Crystal; Space group; Method; Result
Fe2CrBr8; Cm; r2SCAN+U+rVV10; "mean Bader effective charge QB of Fe 1.30 e; mean Bader effective charge QB of Cr 1.47 e; mean Bader effective charge QB of Br -0.51 e"
Cu2Mg(PO4)2; P1; r2SCAN+U; "mean Bader effective charge QB of Cu 1.31 e; mean Bader effective charge QB of Mg 1.78 e; mean Bader effective charge QB of P 3.88 e; mean Bader effective charge QB of O -1.52 e"
CsYCdI6; P312; r2SCAN+rVV10; "mean Bader effective charge QB of Cs 0.85 e; mean Bader effective charge QB of Y 1.99 e; mean Bader effective charge QB of Cd 0.93 e; mean Bader effective charge QB of I -0.63 e"
Sr3Cu2RuO9; P-3m1; r2SCAN+U; "mean Bader effective charge QB of Sr 1.64 e; mean Bader effective charge QB of Cu 1.43 e; mean Bader effective charge QB of Ru 2.21 e; mean Bader effective charge QB of O -1.11 e"
Rb2KCeBr6; P2_1/c; r2SCAN+U; "mean Bader effective charge QB of Rb 0.87 e; mean Bader effective charge QB of K 0.85 e; mean Bader effective charge QB of Ce 2.00 e; mean Bader effective charge QB of Br -0.76 e"
Ba6AgIn3; P2_1/m; r2SCAN meta-GGA; "mean Bader effective charge QB of Ba 0.98 e; mean Bader effective charge QB of Ag -1.53 e; mean Bader effective charge QB of In -1.44 e"
Ir3Te4Se2; C2/m; r2SCAN meta-GGA; "mean Bader effective charge QB of Ir -0.21 e; mean Bader effective charge QB of Te 0.24 e; mean Bader effective charge QB of Se -0.18 e"
Na2BiCrF8; Cmmm; r2SCAN+U; "mean Bader effective charge QB of Na 0.91 e; mean Bader effective charge QB of Bi 2.26 e; mean Bader effective charge QB of Cr 2.06 e; mean Bader effective charge QB of F -0.77 e"
Fr5HF4; I4/m; r2SCAN+rVV10; "mean Bader effective charge QB of Fr 0.87 e; mean Bader effective charge QB of H -0.75 e; mean Bader effective charge QB of F -0.90 e"
Mg6RhAg5; Immm; r2SCAN meta-GGA; "mean Bader effective charge QB of Mg 1.56 e; mean Bader effective charge QB of Rh -2.34 e; mean Bader effective charge QB of Ag -1.41 e"
Ga2GeBr8; C2/m; r2SCAN+rVV10; "mean Bader effective charge QB of Ga 1.40 e; mean Bader effective charge QB of Ge 1.02 e; mean Bader effective charge QB of Br -0.48 e"
VWRh2; P4/mmm; r2SCAN meta-GGA; "mean Bader effective charge QB of V 1.09 e; mean Bader effective charge QB of W 0.56 e; mean Bader effective charge QB of Rh -0.82 e"
KCaMoF6; P-31c; r2SCAN+U; "mean Bader effective charge QB of K 0.92 e; mean Bader effective charge QB of Ca 1.69 e; mean Bader effective charge QB of Mo 2.15 e; mean Bader effective charge QB of F -0.79 e"
Ba2LaZn2TaO8; P4/mmm; r2SCAN meta-GGA; "mean Bader effective charge QB of Ba 1.58 e; mean Bader effective charge QB of La 2.13 e; mean Bader effective charge QB of Zn 1.27 e; mean Bader effective charge QB of Ta 3.00 e; mean Bader effective charge QB of O -1.35 e"
Y2NiRh; P4/mmm; r2SCAN meta-GGA; "mean Bader effective charge QB of Y 1.56 e; mean Bader effective charge QB of Ni -1.34 e; mean Bader effective charge QB of Rh -1.78 e"
Rh2AgSn4; R-3m; r2SCAN meta-GGA; "mean Bader effective charge QB of Rh -0.93 e; mean Bader effective charge QB of Ag -0.20 e; mean Bader effective charge QB of Sn 0.51 e"